DFT results

When intermetallic TaAl3 [I4/mmm] (D022 structure, under a constant hydrostatic tension of 2 GPa, in tension along [001], other stresses relaxed, stress and strain counted from the hydrostatic state) is calculated with r²SCAN, the enthalpy per atom at 1% tensile strain relative to zero strain is 1.3 meV/atom, the enthalpy per atom at 2.5% tensile strain relative to zero strain is 8.1 meV/atom, the enthalpy per atom at 5% tensile strain relative to zero strain is 31.2 meV/atom, the enthalpy per atom at 7.5% tensile strain relative to zero strain is 67.4 meV/atom, the enthalpy per atom at 10% tensile strain relative to zero strain is 114.6 meV/atom and the enthalpy per atom at 12.5% tensile strain relative to zero strain is 170.9 meV/atom.